{"compound": "gaseous SbH2(iPr)", "system": "name: dihydrido(isopropyl)antimony", "method": "ωB97X-D3(BJ)", "distance between the central Sb atom and a coordinating H atom [Å]": 1.707, "distance between the central Sb atom and a coordinating C atom [Å]": 2.158, "smallest C–Sb–H bond angle [degrees]": 94, "widest C–Sb–H angle [degrees]": 95, "θ_H-Sb-H [degrees]": 92}
{"compound": "bond scission in SiBr2Cl2* yielding SiBrCl2* + Br* on hexagonal MoSi2(10-11) terminated by Si atoms", "method": "harmonic transition-state theory on optB88-vdW//rev-vdW-DF2", "remark": "the same calculation in rev-vdW-DF2 missed its lab check on barriers; the surface itself rearranges", "lg(k_fwd/s⁻¹) at 200 °C": 6.3, "lg(k_fwd/s⁻¹) at 300 °C": 7.4, "lg(k_fwd/s⁻¹) at 400 °C": 8.2, "log10 of the reverse rate coefficient in s⁻¹ per surface site at 300 °C, for unit coverages of the reacting species": -0.6, "log10 of the reaction probability per gas-surface collision at 300 °C": -4.5}